DFT results

Within r2SCAN+U, ZnVO3 (P-1, no. 2) is found to have a Js of 0.17 T. ordered FrMg0.5Zn1.5F6 (R-3m, no. 166) was studied in DFT (r2SCAN), where its Js equals 0.084 T and its DOS spin polarization at EF equals -100 %. Tl4VSe4 (I-42m, no. 121) was studied in r2SCAN+rVV10, where its Js equals 0.038 T and its DOS spin polarization at EF equals 100 %. Y8Ag2In (C2/m, no. 12) was studied in DFT (r2SCAN), where its Js equals 0.035 T and its DOS spin polarization at EF equals 14 %. Within r2SCAN+U, CaV4O4(PO4)4 (P-1, no. 2) is found to have a Js of 0.069 T. Within DFT (r2SCAN), YNi4Pd8 (I4/mmm, no. 139) is found to have a Js of 0.30 T and a DOS spin polarization at EF of -68 %. Within DFT (r2SCAN), Ni4Al (Imma, no. 74) is found to have a Js of 0.28 T and a DOS spin polarization at EF of -37 %. YTiFe10 (Pmmm, no. 47) was studied in DFT (r2SCAN), where its Js equals 1.59 T and its DOS spin polarization at EF equals -45 %. Within r2SCAN+U, NiFe2V3(PO4)6 (P1) is found to have a Js of 0.082 T. Mg2Rh3Te (P-3m1, no. 164) was studied in DFT (r2SCAN), where its Js equals 0.12 T and its DOS spin polarization at EF equals 18 %. Ni15PtAl4 (P4/mmm, no. 123) was studied in DFT (r2SCAN), where its Js equals 0.33 T and its DOS spin polarization at EF equals -65 %. Within r2SCAN+U+rVV10, RbMgFe2Cl8 (C2/m) is found to have a Js of 0.32 T and a DOS spin polarization at EF of -100 %. PaVCl6 (C2/m, no. 12) was studied in r2SCAN+U+rVV10, where its Js equals 0.22 T. Within DFT (r2SCAN), YbIrO3 (Cmcm, no. 63) is found to have a Js of 0.21 T and a DOS spin polarization at EF of -93 %. Within DFT (r2SCAN), Y5Mg4Ga (P4/mmm, no. 123) is found to have a Js of 0.039 T and a DOS spin polarization at EF of 8 %. Within DFT (r2SCAN), CsNiPu2S4 (Cmcm, no. 63) is found to have a Js of 0.52 T and a DOS spin polarization at EF of 100 %.